{"compound": "CsLi₃F₄", "space_group": "P6̄2c", "method": "r²SCAN", "hole self-trapping energy [eV]": 1.33, "depth of the hole polaron level [eV]": 2.95}
{"compound": "HgZnGeS₄(001) surface", "space_group": "I4̄", "method": "r2SCAN+rVV10", "semilocal IP [eV]": 6.29, "E_vac − E_CBM (semilocal DFT) [eV]": 4.45}
{"compound": "GaSb with 40% AlSb, doped with 10^19.5 cm⁻³ Be, grown at 450 °C with anion share 0.5 and 10^−3 bar of hydrogen, annealed at 350 °C", "method": "Our DFT code (r2SCAN)", "log₁₀ of the hole density in cm⁻³": 19.50, "decimal logarithm of the solubility in atoms per cubic centimetre": 19.70, "chemical-potential supersaturation [eV]": -0.0685}
{"compound": "Si: the Si(001) surface with 1 Br, 1 P and 1 Si added, structure 15bf5d", "method": "r²SCAN", "E_rel (start = 0) [eV]": -1.34}
{"compound": "spinel CdIn2O4", "space_group": "Fd-3m", "experimental value": "density = 6.92 g/cm³ (spinel, powder)", "method": "r²SCAN", "mass density [g/cm^3]": 6.93, "signed distance to the hull of all other phases (positive above) [meV/atom]": -17, "cohesive energy Ec [eV/atom]": 4.16}
{"compound": "CN|Si2|H at +2% strain with 25×10¹² electrons per cm²", "method": "Our DFT code (LDA, charged gate)", "Stark-effect gap shift ΔEg [meV]": 12}
{"compound": "BAs grown at 900 °C (anion share 0) with Be at a doping level of 10^18.78 cm⁻³", "method": "VASP (PBEsol)", "log₁₀ of the hole density in cm⁻³": 18.78, "chemical-potential supersaturation [eV]": -0.458}
{"compound": "YCuPb", "space_group": "F-43m", "system": "(100) surface", "method": "r²SCAN", "remark": "on (100), nearest to Cu", "dissociative chemisorption energy of CH₄ with fragments on neighbouring sites at the r²SCAN level [eV]": -0.35}
{"compound": "Ba3TiO5", "space_group": "I4/mcm", "method": "r²SCAN", "total magnetic moment per atom [μB per atom]": 0.0}
{"compound": "Sb in the Ag matrix at −0.5 GPa and a temperature of 405 °C", "method": "Our DFT code (LDA)", "remark": "positive pressure is hydrostatic tension", "solute–vacancy binding energy [eV]": 0.399, "solute–vacancy exchange barrier [eV]": 0.546, "attempt frequency (ν*) [THz]": 2.33, "common logarithm of the diffusion constant of the solute in cm²/sec": -14.11}
{"compound": "Li₃Te₂", "space_group": "P4/nmm", "method": "r²SCAN", "mass density [g/cm^3]": 3.87, "signed distance to the hull of all other phases (positive above) [meV/atom]": 118, "cohesive energy Ec [eV/atom]": 2.81, "total density of states (TDOS) at EF [per eV per atom]": 0.10}
{"compound": "ZnInGaS₄", "space_group": "I4̄", "method": "HSE", "calculated E_gap [eV]": 3.1}
{"compound": "CdZn", "space_group": "R3̄m", "system": "no spin", "method": "r²SCAN", "mass density [g/cm^3]": 8.02, "cohesive energy Ec [eV/atom]": 1.16, "total density of states (TDOS) at EF [per eV per atom]": 0.311}
{"compound": "NiPtSb2", "space_group": "P-3m1", "method": "r²SCAN", "total magnetic moment per atom [μB per atom]": 0.0}
{"compound": "Heusler Ni₂ZrGa(110) surface", "system": "no spin", "method": "r²SCAN", "surface energy [J m⁻²]": 1.7}
{"compound": "K₂PdTe₂(010) surface", "space_group": "Immm", "method": "r2SCAN+rVV10", "surface energy [J m⁻²]": 0.5}